Simulation summary

Compound & Case & Functional & Remark & E_B(C 1s) (adsorbate-free surface E_vac = 0, calibrated to one experimental line) [eV] \\
\hline
amorphous HfO2 with 6.7 OH per nm² & C atom (bonded to 2 H and 2 C; one of 2 alike) of intact adsorbed butanal, coverage 0.84 per nm² & r2SCAN ΔSCF on r2SCAN+rVV10 geometries & its lab check passed, but had no case like this; one small patch, and a learned potential made the glass; a bond of the surface opens & 289.42 \\